{"compound": "restructured amorphous SiO₂ bearing OH groups, of which 4.1 per nm² have been replaced with fluorine", "system": "removal of one surface atom as SiF4(g), 1.45 nm² cell", "method": "RPBE//r2SCAN+rVV10", "remark": "not checked against measurements; a rebuilt layer, which a real surface needn't reach; an upper bound; one patch of a glass that a learned potential made", "removal energy (at the easiest site found, with any ligands taken from the surface) [eV]": 7.18}
{"compound": "thermal ALD of CoSi on Co/Si-terminated CoSi(100) from Co(iPr-dad)2, then SiCl4, then H2", "system": "doses: 10 Pa for 2 s then 100 Pa for 10 s then 100 Pa for 10 s, with 5 s purges, iPr-dad: 1,4-diisopropyl-1,4-diazabutadiene", "method": "a mean-field microkinetic model on RPBE//rev-vdW-DF2 (worse than guessing on published processes)", "remark": "this model missed its lab check; growth from the precursor alone may be false; the model has no sink for the precursor's carbon, so any that stays limits growth; no growth of CoSi; that may be false, as this functional puts deposition too far uphill", "net Co growth per cycle (100 °C) [atoms/nm²]": 0.00, "net Si growth per cycle (100 °C) [atoms/nm²]": 0.00, "net Co growth per cycle (200 °C) [atoms/nm²]": 0.00, "net Si growth per cycle (200 °C) [atoms/nm²]": 0.00, "net Co growth per cycle (300 °C) [atoms/nm²]": 0.00, "net Si growth per cycle (300 °C) [atoms/nm²]": 0.00}
{"compound": "rearranged form of bare C54-TiSi2(001), after adsorbing 23.0 H per nm²", "system": "1.57 nm² cell", "method": "r2SCAN+rVV10", "remark": "a rebuilt layer, which a real surface needn't reach; from a provisional projection", "mean ICOHP of the intact back bonds to Si, Ti before the modification (surface Ti bonded to 1 H of the added atoms) [eV]": -1.60, "mean ICOHP of the intact back bonds to Si, Ti after the modification (surface Ti bonded to 1 H of the added atoms) [eV]": -1.57}
{"compound": "ZrSn2", "space_group": "Fddd", "system": "r2SCAN structure, axes a < b < c", "method": "HSE", "ballistic conductance per area (across the (111) plane) [×10¹⁵ S/m²]": 0.420}
{"compound": "Ge + Tl system (two neutral atoms in free space)", "system": "lowest electronic state found, spin-unrestricted", "method": "scalar-relativistic PBE0", "remark": "unlike r2SCAN's", "net number of unpaired spins (0.35 Å apart)": 3}
{"compound": "gaseous Nb4F20 in the saturated vapor over solid Nb4F20", "system": "molecular crystal, space group C2/m, 1 formula unit per primitive cell", "method": "r2SCAN+rVV10//rev-vdW-DF2", "remark": "the same calculation in rev-vdW-DF2 missed its lab check on differences between like compounds; melting and decomposition are ignored", "mole fraction (at the temperature where the vapor pressure is 1 Torr)": 0.14}
{"compound": "β-MoSi2", "space_group": "P6222", "system": "interstitial Mg", "method": "r²SCAN", "remark": "this charge state isn't settled; may be far off, from a poor partition", "Bader charge of the Mg atom (defect charge +2) [e]": 1.56, "Bader charge of the Mg atom (defect charge +1) [e]": 1.56}
{"compound": "anatase TiO2 with 1 Ca for Ti and 2 interstitial H in 16 formula units", "system": "lowest arrangement found, stress-free, space group C2, the ideal anatase cell's axes a ≤ b", "method": "DFT-LDA", "remark": "the same calculation in r2SCAN+rVV10 missed its lab check", "soft-mode frequency along a [cm-1]": 259, "soft-mode frequency along b [cm-1]": 259, "soft-mode frequency along c [cm-1]": 321, "soft-mode share of the ionic permittivity along a": 0.13, "soft-mode share of the ionic permittivity along b": 0.13, "soft-mode share of the ionic permittivity along c": 0.14}
{"compound": "NiSi2", "system": "A step (close-packed, with a square microfacet) on the (111) surface, fluorite structure, unreconstructed, terrace ending in a whole Si-Ni-Si layer, one layer high, from the vicinal (335) surface with terraces 12.1 Å wide, third lowest-energy edge termination in PBEsol at midway chemical potentials, whose least coordinated atom is Ni with 4 neighbours, with 1 fewer Si atom per period than the crystal and its terraces would have", "method": "LDA on rescaled PBEsol geometries", "remark": "the same calculation in r2SCAN+rVV10 missed its lab check", "step formation energy per period (chemical potentials midway between the pure elements' limits) [meV]": 1112, "step formation energy per length (chemical potentials midway between the pure elements' limits) [meV/Å]": 293.2, "step formation energy per period (Ni-rich, at pure Ni's chemical potential) [meV]": 767, "step formation energy per period (Si-rich, at pure Si's chemical potential) [meV]": 1457}
{"compound": "gas-phase dissociative electron attachment e⁻ + EtPO3H2 → CH3CHP(O)(OH)2 + H⁻", "system": "parent molecule: ethylphosphonic acid", "method": "CCSD(T)//ωB97X-D3(BJ)", "remark": "not checked against measurements", "thermochemical threshold energy at 0 K [eV]": 3.51}
{"compound": "PtAl2", "space_group": "Fm-3m", "system": "cleavage on the (110) plane, fluorite-type structure, cut between atomic planes 2.09 Å apart, with Pt and Al outermost on both sides", "method": "r²SCAN", "rigid separation energy (at a rigid opening of 1.4 Å) [J/m²]": 2.250, "rigid separation energy (at a rigid opening of 1.9 Å) [J/m²]": 2.697, "rigid separation energy (at a rigid opening of 2.6 Å) [J/m²]": 2.953, "rigid separation energy (at a rigid opening of 3.6 Å) [J/m²]": 3.055, "rigid separation energy (rigidly separated, far apart) [J/m²]": 3.087}
{"compound": "zinc-blende GaAs", "space_group": "F-43m", "system": "F on As's site, neutral, F relaxed off the site, like an interstitial beside a vacancy, 1e20 defects/cm³", "method": "HSE06 (partly with r2SCAN force constants) + T-matrix and Boltzmann transport", "remark": "the same calculation in r2SCAN missed its lab check", "reduction of the lattice thermal conductivity at 300 K [%]": 55, "added thermal resistivity at 300 K [m K/kW]": 27}